DFT results

Task: estimate the r2SCAN+rVV10 result for a CuInP2S6-type monolayer of CuYP2S6 (in a form with the mobile ion in the middle plane, moved towards the phosphorus, on the polar form's lattice) (remark: not checked against measurements).
Answer: total energy minus that of the polar form 142.47 meV per 10-atom cell